ωB97X-D3(BJ) run on the reactant complex of the gas-phase abstraction MoH2(EtCp)2 + OH → MoH2(cyclo[C(CH2CH2)CHCHCHCH])(EtCp) + H2O, doublet finished: ΔS(298 K, 1 bar) relative to separated reactants = -136.6 J/(mol K), length of the additional Mo-O bond between the two reactants = 2.01 Å, bond order (Mayer) of the additional Mo···O bonding interaction between the reactants = 0.92, net charge of the first reactant fragment from Hirshfeld population analysis = 0.25 e, net spin population on the first reactant fragment = 1.00
HSE06 on r2SCAN+rVV10 geometries run on monoclinic (P21/c) HfO2 with Ti on 12.5% of the cation sites, clamped to the polar phase's (111) plane at -2% biaxial strain, in its own lowest orientation, one quasi-random Hf28Ti4O64 cell (remark: not checked against measurements; the monoclinic phase is strongly distorted) finished: energy relative to the polar orthorhombic Pca2_1 film = -44.5 meV per formula unit
LAK on r2SCAN geometries run on amorphous In-Ga-Zn oxide (In:Ga:Zn = 1:1:4), Zn atom (neighbours O at 1.95, 1.96 and 1.98 Å; nearest metal Zn at 2.72 Å; 1.78 Å from the defect) with the most spin in its sphere at an O vacancy (charge +1; the missing O was bonded to 4 Zn; nearest metals Zn at 1.8 Å, Zn at 2.1 Å, Zn at 3.1 Å, Zn at 3.2 Å and In at 3.4 Å) (remark: a learned potential made the glass; it may ionize in a larger cell; this form is never the stable one in HSE06) finished: spin-up minus spin-down s-electron count in the atomic PAW sphere = 0.063 electrons, p spin population ρ_p inside the atom's PAW sphere = 0.054 electrons, net spin of d character in the atom's projector augmented-wave sphere = 0.004 electrons
harmonic transition-state theory on optB88-vdW//rev-vdW-DF2 run on the reaction Hf(N(CH3)2)2CpN* → Hf(N(CH3)2)2(Cp)* + N* on Hf/N-terminated HfN(100) (remark: the same calculation in rev-vdW-DF2 missed its lab check on barriers; only an estimate, as no saddle converged) finished: log10 of the forward rate constant in s⁻¹ at 200 °C = -11.2, log10 of the forward rate constant in s⁻¹ at 300 °C = -7.0, log10 of the forward rate constant in s⁻¹ at 400 °C = -4.1
DFT-PBEsol run on zinc-blende ZnS(110), with one H2S for each top Zn, a third of them split into SH and H, band of the bend of SH bonded to three Zn (the higher in wavenumber of 2 such; one mode per cell) at the reacting site before the step S-H* + HfCl4 → S-HfCl3* + HCl, 1.2 nm² cell (remark: not checked against measurements; rough, from few k-points) finished: per-cell infrared absorption intensity summed over x and y in the surface plane = 2.4 km/mol
DFT-r2SCAN run on non-crystalline In-Zn oxide of metal composition In:Zn = 1:1, O atom (of a hydroxyl; neighbours Zn at 2.04 Å (which has 4 O), Zn at 2.12 Å (4 O), In at 2.36 Å (5 O); H at 0.974 Å; 0.97 Å from the defect) at interstitial H (charge -1; as a hydroxyl; nearest metals Zn at 2.3 Å, Zn at 2.5 Å, In at 2.8 Å, Zn at 3.3 Å and In at 3.3 Å) (remark: not checked against measurements; a learned potential made the glass; it may ionize in a larger cell; metals trap two of the electrons, and in HSE06 such forms are almost never as stable as charge +1; without the cell's charged background, about 0.2 eV higher per unit of positive charge; with the core hole its sign may differ) finished: O 1s binding energy shift in the initial-state approximation, relative to the O mean in the pristine film = 0.85 eV, ΔE_B(O 1s, initial state) with respect to the same site in the defect-free cell = 0.90 eV
DFT-HSE06 run on a-InGaZnO (In:Ga:Zn = 1:3:2) with one O atom replaced by F, site: O, original bonds: O–Ga 1.85 Å, O–Ga 1.87 Å, O–Ga 1.89 Å (remark: a learned potential made the glass; not checked against measurements; one site in one model; one of its charges may have a lower form; the ion has left its site, so it's more like an interstitial near a neutral vacancy) finished: (+1/-1) level's depth below the conduction band minimum = -0.21 eV
DFT-HSE06 run on α-germanium selenide (Pnma), Pd_i center (remark: a lower state may be missing; less sure for a partly filled d or f shell; a charge may not be stable; this method missed its lab check) finished: (+2/+1) level relative to the valence band maximum = 0.27 eV, (+2/+1) level's depth below the conduction band minimum = 1.09 eV, (+1/0) level relative to the valence band maximum = 0.38 eV, (+1/0) level's depth below the conduction band minimum = 0.99 eV
DFT-r2SCAN run on vacancy-compensated Gd-doped Pca2₁ Hf0.75Zr0.25O2, Gd on 12.5% of cation sites and vacancies on 3.12% of O sites, cell and ions relaxed to zero stress, single Hf21Zr7Gd4O62 SQS cell, single-domain state, 1 along the long axis, 3 along P measured from the fluorite phase (remark: not checked against measurements) finished: elastic constant C11 = 326 GPa, elastic constant C22 = 373 GPa, elastic constant C33 = 378 GPa, elastic constant C23 = 130 GPa, elastic constant C13 = 109 GPa, elastic constant C12 = 138 GPa
r2SCAN-D4/SMD//B3LYP-D4 run on Hf(OH)3–OHf(OH)3 + H2O (aqueous Hf–O cleavage, HfO2 cluster model), no added explicit waters, c(etchant) = 1 mol dm⁻³, via hydrolysis (remark: this method missed its lab check; the metal has fewer neighbors than in many solids, so may react far more easily than its film; the metal may hold too few waters; ωB97M-V's barriers on metals are below measured ones; forms with a further bridge, which can be much lower, were left out) finished: Gibbs energy of activation at 25 °C taken as the largest increase from the reactants or any preceding minimum = 50.0 kJ mol⁻¹, log10 k (Eyring, per bond, k in s⁻¹, 25 °C, pure water) = 4.0
CCSD(T)//ωB97X-D3(BJ) run on the gas-phase dissociation SnCl4(OH2) → SnCl3(OH2) + Cl (remark: not checked against measurements) finished: bond dissociation energy at 0 K = 3.51 eV
r2SCAN+rVV10 run on SiHCl3 on a suspended single layer of WSe2, associative (non-dissociative) adsorption at 0.66 nm⁻² finished: closest nonbonded contact between adsorbate Cl and surface Se = 3.83 Å, largest change in Si-Cl bond length on adsorption = 0.002 Å, largest change in Si-H bond length on adsorption = 0.000 Å
r2SCAN on HSE06 geometries run on bixbyite indium oxide (Ia-3), Tc_In center, charge +3, spin 1/2, on the In site with 6 O at a mean 2.19 Å, about C2 symmetry, nucleus: In with 5 O at 2.08 to 2.20 Å, 3.48 Å from the atom with the most spin, mean of 2 alike (remark: the isotropic part lacks core polarization) finished: isotropic hyperfine coupling constant a_iso for ¹¹⁵In = 27.5 MHz, anisotropic ¹¹⁵In hyperfine interaction constant b (A∥ = a + 2b) = 0.72 MHz
r2SCAN+rVV10 run on 2H-molybdenum ditelluride (P63/mmc), Ru_i center (remark: this charge state isn't settled) finished: net atomic charge of Ru from Bader analysis, defect charge state 0 = -0.19 e
r2SCAN+rVV10//rev-vdW-DF2 run on dissociation of Mo(C6H6)2* into Mo(C6H6)* and C6H6* on Mo/N-terminated β-Mo2N(001) (remark: this method puts whole depositions too far uphill; an adsorbed state has a lower form, perhaps behind a barrier) finished: ΔE_rxn (species adsorbed separately) = -2.89 eV
DFT-HSE06 run on alpha-quartz silica, nearest-neighbor N_O–S_O pair, charge 0, spin 1/2, about C1 symmetry, nucleus: Si with 3 O at 1.60 to 1.61 Å and 1 S at 2.09 Å, 4.33 Å from the atom with the most spin (remark: the isotropic part lacks core polarization) finished: ²⁹Si isotropic hyperfine coupling constant = -4.34 MHz, anisotropic ²⁹Si hyperfine constant b (A∥ = a + 2b) = -1.27 MHz